Simulation summary

We ran r2SCAN+rVV10 on non-crystalline (ZnO)0.623(Al2O3)0.15(GeO2)0.18(In2O3)0.048 (remark: a learned potential made the glass) and found that its harmonic vibrational heat capacity per unit mass at 100 K is 0.227 J g⁻¹ K⁻¹, its harmonic vibrational heat capacity per unit mass at 150 K is 0.331 J g⁻¹ K⁻¹, its harmonic vibrational heat capacity per unit mass at 200 K is 0.413 J g⁻¹ K⁻¹, its harmonic vibrational heat capacity per unit mass at 250 K is 0.475 J g⁻¹ K⁻¹, its harmonic vibrational heat capacity per unit mass at 300 K is 0.523 J g⁻¹ K⁻¹ and its harmonic vibrational heat capacity per unit mass at 400 K is 0.586 J g⁻¹ K⁻¹.

When amorphous C53H47 at 1.947 g/cm³ is calculated with r2SCAN+rVV10 (remark: a learned potential made the glass; the glass is under strong stress), the harmonic vibrational heat capacity per unit mass at 500 K is 1.73 J g⁻¹ K⁻¹ and the harmonic vibrational heat capacity per unit mass at 600 K is 2.02 J g⁻¹ K⁻¹.

When non-crystalline Ge11As16Te73 (at.%) is calculated with r2SCAN+rVV10 (remark: a learned potential made the glass), the harmonic vibrational heat capacity per unit mass at 100 K is 0.177 J g⁻¹ K⁻¹, the harmonic vibrational heat capacity per unit mass at 150 K is 0.198 J g⁻¹ K⁻¹, the harmonic vibrational heat capacity per unit mass at 200 K is 0.207 J g⁻¹ K⁻¹, the harmonic vibrational heat capacity per unit mass at 250 K is 0.212 J g⁻¹ K⁻¹, the harmonic vibrational heat capacity per unit mass at 300 K is 0.214 J g⁻¹ K⁻¹ and the harmonic vibrational heat capacity per unit mass at 400 K is 0.217 J g⁻¹ K⁻¹.

When amorphous Fe76B16Zr8 is calculated with DFT (r2SCAN) (remark: a learned potential made the glass), the harmonic vibrational heat capacity per unit mass at 100 K is 0.231 J g⁻¹ K⁻¹, the harmonic vibrational heat capacity per unit mass at 150 K is 0.320 J g⁻¹ K⁻¹, the harmonic vibrational heat capacity per unit mass at 200 K is 0.371 J g⁻¹ K⁻¹, the harmonic vibrational heat capacity per unit mass at 250 K is 0.403 J g⁻¹ K⁻¹, the harmonic vibrational heat capacity per unit mass at 300 K is 0.423 J g⁻¹ K⁻¹ and the harmonic vibrational heat capacity per unit mass at 400 K is 0.447 J g⁻¹ K⁻¹.

When amorphous Fe73B18Ni9 is calculated with DFT (r2SCAN) (remark: a learned potential made the glass), the harmonic vibrational heat capacity per unit mass at 100 K is 0.231 J g⁻¹ K⁻¹, the harmonic vibrational heat capacity per unit mass at 150 K is 0.330 J g⁻¹ K⁻¹, the harmonic vibrational heat capacity per unit mass at 200 K is 0.390 J g⁻¹ K⁻¹, the harmonic vibrational heat capacity per unit mass at 250 K is 0.426 J g⁻¹ K⁻¹, the harmonic vibrational heat capacity per unit mass at 300 K is 0.450 J g⁻¹ K⁻¹ and the harmonic vibrational heat capacity per unit mass at 400 K is 0.477 J g⁻¹ K⁻¹.

When non-crystalline Ti20.5La11.1Al4.3O64.1 is calculated with r2SCAN+rVV10 (remark: a learned potential made the glass), the harmonic vibrational heat capacity per unit mass at 100 K is 0.204 J g⁻¹ K⁻¹, the harmonic vibrational heat capacity per unit mass at 150 K is 0.313 J g⁻¹ K⁻¹, the harmonic vibrational heat capacity per unit mass at 200 K is 0.397 J g⁻¹ K⁻¹, the harmonic vibrational heat capacity per unit mass at 250 K is 0.461 J g⁻¹ K⁻¹, the harmonic vibrational heat capacity per unit mass at 300 K is 0.508 J g⁻¹ K⁻¹ and the harmonic vibrational heat capacity per unit mass at 400 K is 0.568 J g⁻¹ K⁻¹.

We ran r2SCAN+rVV10 on non-crystalline Ge44As21Se35 (at.%) (remark: a learned potential made the glass) and found that its harmonic vibrational heat capacity per unit mass at 500 K is 0.324 J g⁻¹ K⁻¹ and its harmonic vibrational heat capacity per unit mass at 600 K is 0.326 J g⁻¹ K⁻¹.

We ran DFT (r2SCAN) on a-Fe57Ni12Si17B14 (at.%) (remark: a learned potential made the glass) and found that its harmonic vibrational heat capacity per unit mass at 500 K is 0.521 J g⁻¹ K⁻¹ and its harmonic vibrational heat capacity per unit mass at 600 K is 0.530 J g⁻¹ K⁻¹.

When amorphous Si81B19 oxide is calculated with r2SCAN+rVV10 (remark: a learned potential made the glass; the cells have voids), the harmonic vibrational heat capacity per unit mass at 100 K is 0.270 J g⁻¹ K⁻¹, the harmonic vibrational heat capacity per unit mass at 150 K is 0.419 J g⁻¹ K⁻¹, the harmonic vibrational heat capacity per unit mass at 200 K is 0.546 J g⁻¹ K⁻¹, the harmonic vibrational heat capacity per unit mass at 250 K is 0.656 J g⁻¹ K⁻¹, the harmonic vibrational heat capacity per unit mass at 300 K is 0.750 J g⁻¹ K⁻¹ and the harmonic vibrational heat capacity per unit mass at 400 K is 0.897 J g⁻¹ K⁻¹.

When non-crystalline HfO2–ZrO2 (95 mol% HfO2, 5 mol% ZrO2) is calculated with r2SCAN+rVV10 (remark: a learned potential made the glass), the harmonic vibrational heat capacity per unit mass at 100 K is 0.116 J g⁻¹ K⁻¹, the harmonic vibrational heat capacity per unit mass at 150 K is 0.172 J g⁻¹ K⁻¹, the harmonic vibrational heat capacity per unit mass at 200 K is 0.217 J g⁻¹ K⁻¹, the harmonic vibrational heat capacity per unit mass at 250 K is 0.250 J g⁻¹ K⁻¹, the harmonic vibrational heat capacity per unit mass at 300 K is 0.275 J g⁻¹ K⁻¹ and the harmonic vibrational heat capacity per unit mass at 400 K is 0.306 J g⁻¹ K⁻¹.

When non-crystalline (SiO2)0.758(B2O3)0.174(Al2O3)0.068 is calculated with r2SCAN+rVV10 (remark: a learned potential made the glass; the cells have voids), the harmonic vibrational heat capacity per unit mass at 100 K is 0.280 J g⁻¹ K⁻¹, the harmonic vibrational heat capacity per unit mass at 150 K is 0.432 J g⁻¹ K⁻¹, the harmonic vibrational heat capacity per unit mass at 200 K is 0.563 J g⁻¹ K⁻¹, the harmonic vibrational heat capacity per unit mass at 250 K is 0.676 J g⁻¹ K⁻¹, the harmonic vibrational heat capacity per unit mass at 300 K is 0.772 J g⁻¹ K⁻¹ and the harmonic vibrational heat capacity per unit mass at 400 K is 0.922 J g⁻¹ K⁻¹.

We ran DFT (r2SCAN) on a-Zr68Pt5Si8P19 (at.%) (remark: a learned potential made the glass) and found that its harmonic vibrational heat capacity per unit mass at 100 K is 0.187 J g⁻¹ K⁻¹, its harmonic vibrational heat capacity per unit mass at 150 K is 0.239 J g⁻¹ K⁻¹, its harmonic vibrational heat capacity per unit mass at 200 K is 0.265 J g⁻¹ K⁻¹, its harmonic vibrational heat capacity per unit mass at 250 K is 0.280 J g⁻¹ K⁻¹, its harmonic vibrational heat capacity per unit mass at 300 K is 0.289 J g⁻¹ K⁻¹ and its harmonic vibrational heat capacity per unit mass at 400 K is 0.299 J g⁻¹ K⁻¹.

We ran r2SCAN+rVV10 on non-crystalline La0.61Al0.29Ba0.1O0.866N0.389 (remark: a learned potential made the glass) and found that its harmonic vibrational heat capacity per unit mass at 100 K is 0.178 J g⁻¹ K⁻¹, its harmonic vibrational heat capacity per unit mass at 150 K is 0.248 J g⁻¹ K⁻¹, its harmonic vibrational heat capacity per unit mass at 200 K is 0.298 J g⁻¹ K⁻¹, its harmonic vibrational heat capacity per unit mass at 250 K is 0.334 J g⁻¹ K⁻¹, its harmonic vibrational heat capacity per unit mass at 300 K is 0.359 J g⁻¹ K⁻¹ and its harmonic vibrational heat capacity per unit mass at 400 K is 0.391 J g⁻¹ K⁻¹.

When a-Fe48Y19Co17Ga16 (at.%) is calculated with DFT (r2SCAN) (remark: a learned potential made the glass), the harmonic vibrational heat capacity per unit mass at 500 K is 0.376 J g⁻¹ K⁻¹ and the harmonic vibrational heat capacity per unit mass at 600 K is 0.378 J g⁻¹ K⁻¹.

We ran r2SCAN+rVV10 on non-crystalline B44N41H8C7 (2.928 g/cc) (remark: a learned potential made the glass; the glass is under strong stress) and found that its harmonic vibrational heat capacity per unit mass at 500 K is 1.36 J g⁻¹ K⁻¹ and its harmonic vibrational heat capacity per unit mass at 600 K is 1.53 J g⁻¹ K⁻¹.

We ran r2SCAN+rVV10 on amorphous Ta62Si38 oxide (remark: a learned potential made the glass) and found that its harmonic vibrational heat capacity per unit mass at 500 K is 0.435 J g⁻¹ K⁻¹ and its harmonic vibrational heat capacity per unit mass at 600 K is 0.456 J g⁻¹ K⁻¹.

We ran r2SCAN+rVV10 on non-crystalline (Ta2O5)0.381(HfO2)0.413(La2O3)0.119(Nb2O5)0.087 (remark: a learned potential made the glass) and found that its harmonic vibrational heat capacity per unit mass at 100 K is 0.134 J g⁻¹ K⁻¹, its harmonic vibrational heat capacity per unit mass at 150 K is 0.195 J g⁻¹ K⁻¹, its harmonic vibrational heat capacity per unit mass at 200 K is 0.241 J g⁻¹ K⁻¹, its harmonic vibrational heat capacity per unit mass at 250 K is 0.277 J g⁻¹ K⁻¹, its harmonic vibrational heat capacity per unit mass at 300 K is 0.303 J g⁻¹ K⁻¹ and its harmonic vibrational heat capacity per unit mass at 400 K is 0.337 J g⁻¹ K⁻¹.

We ran r2SCAN+rVV10 on non-crystalline HfO2–ZrO2 (93 mol% HfO2, 7 mol% ZrO2) (remark: a learned potential made the glass) and found that its harmonic vibrational heat capacity per unit mass at 100 K is 0.117 J g⁻¹ K⁻¹, its harmonic vibrational heat capacity per unit mass at 150 K is 0.174 J g⁻¹ K⁻¹, its harmonic vibrational heat capacity per unit mass at 200 K is 0.219 J g⁻¹ K⁻¹, its harmonic vibrational heat capacity per unit mass at 250 K is 0.252 J g⁻¹ K⁻¹, its harmonic vibrational heat capacity per unit mass at 300 K is 0.277 J g⁻¹ K⁻¹ and its harmonic vibrational heat capacity per unit mass at 400 K is 0.309 J g⁻¹ K⁻¹.

When amorphous Hf59Al41 oxynitride with 42% N is calculated with r2SCAN+rVV10 (remark: a learned potential made the glass), the harmonic vibrational heat capacity per unit mass at 100 K is 0.122 J g⁻¹ K⁻¹, the harmonic vibrational heat capacity per unit mass at 150 K is 0.187 J g⁻¹ K⁻¹, the harmonic vibrational heat capacity per unit mass at 200 K is 0.241 J g⁻¹ K⁻¹, the harmonic vibrational heat capacity per unit mass at 250 K is 0.285 J g⁻¹ K⁻¹, the harmonic vibrational heat capacity per unit mass at 300 K is 0.318 J g⁻¹ K⁻¹ and the harmonic vibrational heat capacity per unit mass at 400 K is 0.362 J g⁻¹ K⁻¹.

When non-crystalline (Ta2O5)0.55(ZrO2)0.45 is calculated with r2SCAN+rVV10 (remark: a learned potential made the glass), the harmonic vibrational heat capacity per unit mass at 500 K is 0.383 J g⁻¹ K⁻¹ and the harmonic vibrational heat capacity per unit mass at 600 K is 0.397 J g⁻¹ K⁻¹.

We ran r2SCAN+rVV10 on non-crystalline (In2O3)0.493(SiO2)0.328(GeO2)0.179 (remark: a learned potential made the glass) and found that its harmonic vibrational heat capacity per unit mass at 500 K is 0.495 J g⁻¹ K⁻¹ and its harmonic vibrational heat capacity per unit mass at 600 K is 0.514 J g⁻¹ K⁻¹.

When amorphous Y79Al16La5 oxide is calculated with r2SCAN+rVV10 (remark: a learned potential made the glass), the harmonic vibrational heat capacity per unit mass at 500 K is 0.536 J g⁻¹ K⁻¹ and the harmonic vibrational heat capacity per unit mass at 600 K is 0.551 J g⁻¹ K⁻¹.

When non-crystalline B70N30 (3.190 g/cc) is calculated with r2SCAN+rVV10 (remark: a learned potential made the glass; the glass is under strong stress), the harmonic vibrational heat capacity per unit mass at 100 K is 0.0828 J g⁻¹ K⁻¹, the harmonic vibrational heat capacity per unit mass at 150 K is 0.232 J g⁻¹ K⁻¹, the harmonic vibrational heat capacity per unit mass at 200 K is 0.425 J g⁻¹ K⁻¹, the harmonic vibrational heat capacity per unit mass at 250 K is 0.630 J g⁻¹ K⁻¹, the harmonic vibrational heat capacity per unit mass at 300 K is 0.826 J g⁻¹ K⁻¹ and the harmonic vibrational heat capacity per unit mass at 400 K is 1.16 J g⁻¹ K⁻¹.

We ran DFT (r2SCAN) on a-Fe68Co19B13 (at.%) (remark: a learned potential made the glass; some cells are partly ordered) and found that its harmonic vibrational heat capacity per unit mass at 100 K is 0.233 J g⁻¹ K⁻¹, its harmonic vibrational heat capacity per unit mass at 150 K is 0.328 J g⁻¹ K⁻¹, its harmonic vibrational heat capacity per unit mass at 200 K is 0.382 J g⁻¹ K⁻¹, its harmonic vibrational heat capacity per unit mass at 250 K is 0.414 J g⁻¹ K⁻¹, its harmonic vibrational heat capacity per unit mass at 300 K is 0.435 J g⁻¹ K⁻¹ and its harmonic vibrational heat capacity per unit mass at 400 K is 0.458 J g⁻¹ K⁻¹.